Simulation summary

r2SCAN+SOC run on VIr3 (P6_3/mmc, No. 194), (0001) surface, 8.6 Å thick film finished: workfunction = 5.46 eV
vdW-DF-cx run on Cs2NaMnH6 (P-3m1, No. 164) finished: maximum local spin moment = 2.054 Bohr magnetons
DFT (LDA) run on V3NiO8 (C2, No. 5), neutral Vac_O defect (site 1 of 4), 24-atom supercell, referenced to the pure elements (remark: doubtful: it includes the strain energy of another functional's geometry) finished: formation energy = 5.38 eV
PET-OMat-S (machine-learned potential) run on Mo3CP (Cmcm) finished: highest zone-center phonon frequency of the computed cell = 658.4 1/cm
DFT (r2SCAN) run on CdHg6Te7 (Cm, No. 8), As_Te defect (site 6 of 7), 1-in-21 replacement finished: length of lattice vector a = 8.027 Å, b-axis length = 4.631 Å, c = 26.51 Å, average of the 4 shortest interatomic distances from the doping site = 2.583 Å, volumetric strain based on volume per atom = -1.274 %
DFT (r2SCAN) run on Hf20MoGe11 (Amm2, No. 38) finished: electronic DOS in a window of about ±0.4 eV centered on the Fermi energy = 0.532 states/eV per atom
DFT (r2SCAN) run on Sr2PtH4 (I4/mmm, No. 139), Rh_Pt defect, 1-in-5 replacement (remark: doubtful: differences from other cells or methods may come from unequal k-meshes, smearings or other settings) finished: maximum local spin moment = 0.610 Bohr magnetons
DFT (LDA) run on CaSb2F12 (P-1), sheet, 1 layer finished: EA = 6.28 eV
vdW-DF3-opt2 run on Ca2TeCl2 (P-3m1, No. 164), (11-20) surface, 9.0 Å thick film finished: calculated Eg = 2.40 eV
r2SCAN+D3(BJ) run on Sn2PtS4Se2 (Cm, No. 8), two-dimensional structure, 1L nanosheet finished: cleaving energy = 0.32 J/m²
DFT (r2SCAN) run on AlB2N3 (P-4m2, No. 115), Si_B defect (site 2 of 2), Si doping level: 25% finished: calculated widest DOS gap near the Fermi level EF = 2.814 eV, calculated E_LUMO − E_HOMO = 0.000 eV
DFT-PBEsol run on FeCoSi (Pnma, No. 62), Ga_Si defect, Ga doping level: 25% finished: length of lattice vector a = 4.831 Å, b-axis length = 3.775 Å, c = 7.104 Å, average of the 10 shortest interatomic distances from the doping site = 2.452 Å, volumetric strain based on volume per atom = 3.041 %